DFT results

| formula | system | method | remark | result |
|---|---|---|---|---|
| the gas-phase dissociation TiF2Cl⁺ → TiFCl + F⁺ | - | ωB97M-V//ωB97X-D3(BJ) | not checked against measurements | ΔE of dissociation at 0 K 14.21 eV |
| the aqueous cleavage of the Si-B bond of Si(OH)3-BH3⁻ (a cluster model of boron-doped silicon) by OH⁻ | 3 further explicit waters, etchant at 1 mol/L, a second alternative to the lowest path found, direct path with no adduct | LC-ωPBE-D3(BJ)/SMD//B3LYP-D4 | this method missed its lab check; continuum solvation is poor at so high a charge | activation free energy at 25 °C (largest rise from the reactants or any earlier minimum) 160.6 kJ mol⁻¹ |
| hexagonal GaN | Mo_Ga, M_tot = 1 μ_B at q = +2, M_tot = 2 μ_B at q = +1 | HISS + one-dimensional multiphonon theory with HSE06 coupling | from an extrapolated curve; other routes probably dominate; such values missed their lab check badly, and real capture can be far faster | direct multiphonon hole capture cross-section at room temperature, charge state +1 3.5e-22 cm² |
| the reaction RuCp2(g) + 25/3 O3(g) → Ru(s) + 10 CO2(g) + 5 H2O(g) | - | r²SCAN+rVV10//rev-vdW-DF2 | this method missed its lab check, putting depositions too far uphill | reaction energy (electronic) -67.26 eV; ΔrG at 200 °C, pi = 1 bar for every gas -70.64 eV; ΔrG at 300 °C, pi = 1 bar for every gas -71.44 eV; ΔrG at 400 °C, pi = 1 bar for every gas -72.22 eV |